{"compound": "Ag1 F2 Na1", "space_group": "#123", "method": "PET-MAD-S 1.6 (machine-learned potential)", "shear modulus (VRH average) [GPa]": 13.93, "Hill-averaged Young's modulus [GPa]": 38.80, "elastic constant C11 [GPa]": 74.20, "elastic constant C12 [GPa]": 64.31, "elastic constant C13 [GPa]": 40.40, "elastic constant C33 [GPa]": 102.8}